PET-OMat-S (machine-learned potential) gives Mo3N2 [R-3c] an isotropic shear modulus μ (Hill approximation) of 129.3 GPa, a Young's modulus E in the Hill approximation of 339.9 GPa, an elastic modulus C11 of 468.8 GPa, an elastic modulus C12 of 206.9 GPa, an elastic modulus C13 of 235.5 GPa and an elastic modulus C33 of 457.2 GPa.
vdW-DF-cx predicts that CaAlF6 [Fm-3m, No. 225] (ε_[111] = +1.5%, uniaxial) has a lowest zone-center optical phonon frequency (negative if imaginary) of -47.14 cm⁻¹.
r²SCAN predicts that Ta3Sn2PbSe6 [P-62m, No. 189] has a mean density of states in a window of roughly ±0.4 eV centred on EF of 0.407 states/eV per atom, a maximum zone-centre vibrational frequency of the computational cell of 276.6 cm⁻¹ and a ΔH_mix relative to TaSnSe2 (P-6m2) and TaPbSe2 (P-6m2) of 2.017 meV per atom.
HSEsol gives Ti2CuGe [P4/mmm, No. 123] a mean density of states in a window of roughly ±0.2 eV centred on EF of 0.676 states/eV per atom and a mean Fermi velocity ⟨vF⟩ of 3.422 10⁵ m/s.